According to PBEsol+D3(BJ), the (10-10) surface plane of tin arsenide (SnAs) (space group P63/mmc, #194) (6.9 Å thick layer) (remark: doubtful) has a N(E) within ~0.2 eV of E_F of 0.405 states/eV per atom. At the LDA level, the (10-11) MnPt2Sn4 surface (space group R-3m, #166) (11.1 Å thick layer) shows a N(E) within ~0.2 eV of E_F of 0.488 states/eV per atom and a highest spin moment of any atom of 3.918 Bohr magnetons. At the optB88-vdW level, the (100) LaNiRuGe2 surface (space group I-4m2, #119) (8.1 Å thick layer) (remark: doubtful: the cells may differ in a second way, such as a distortion that only some of them made, so their differences needn't come from the stated change) shows a N(E) within ~0.2 eV of E_F of 0.572 states/eV per atom. According to HISS, the (110) MoPt3Cu2 surface (space group P4/mmm, #123) (11.7 Å thick layer) has a N(E) within ~0.2 eV of E_F of 0.553 states/eV per atom.